A random distribution of Mo on the Al sublattice of Al2Cu [I4/mcm] (18% of Al sites, equivalent to 11.9 per 100 total lattice sites) was studied in GGA-PBEsol (remark: a cell changed shape, which a film might not allow), where its typical spacing from one molybdenum atom to the closest other molybdenum atom equals 2.70 Å, its typical interatomic distance from molybdenum to the closest copper atom equals 2.64 Å, its typical interatomic distance from molybdenum to the closest aluminum atom equals 2.63 Å, its typical spacing from one copper atom to the closest other copper atom equals 2.37 Å, its typical interatomic distance from copper to the closest aluminum atom equals 2.46 Å and its typical spacing from one aluminum atom to the closest other aluminum atom equals 2.73 Å.